{"compound": "clean TiN(100) vs. a-SiO₂ with 4.1 OH/nm²", "system": "initial uptake of bis(cyclopentadienyl)ruthenium after the inhibitor butanethiol (100 Pa; a layer with a one-molecule gap in each cell wherever it stays), precursor at 10 Pa", "method": "transition-state theory on r²SCAN+rVV10 (no better than guessing on published processes)", "remark": "this method missed its lab check on sticking probabilities; first steps on ideal surfaces, not a film's selectivity; one patch of a glass that a learned potential made; the limits are for a further step that takes 1 s or no time; the slab has a lower form; this approach missed its lab check on selectivity; uptake on TiN(100) may be too low", "lower limit of the base-10 logarithm of the rate of uptake on TiN(100) relative to that on SiO₂ at 150 °C": -25.9, "lower limit of the base-10 logarithm of the rate of uptake on TiN(100) relative to that on SiO₂ at 250 °C": -23.0, "lower limit of the base-10 logarithm of the rate of uptake on TiN(100) relative to that on SiO₂ at 350 °C": -19.9, "upper estimate of the log10 relative uptake rate, TiN (100) versus SiO₂, at 150 °C": -23.3, "upper estimate of the log10 relative uptake rate, TiN (100) versus SiO₂, at 250 °C": -19.6, "upper estimate of the log10 relative uptake rate, TiN (100) versus SiO₂, at 350 °C": -17.1}